Simulation summary

With r2SCAN, we obtain for Mg occupying the Cu site at the (211) twin boundary in θ-CuAl2 (1.36 solutes per nm² of boundary) (remark: may include another fault beside the boundary; a lower, rearranged form isn't counted) a d_min(Mg-Cu) of 2.43 Å, a d_min(Mg-Al) of 2.71 Å, a magnesium solute charge by Bader partitioning of 1.55 e and an increase in normal expansion over the pure, solute-free grain boundary of 0.08 Å.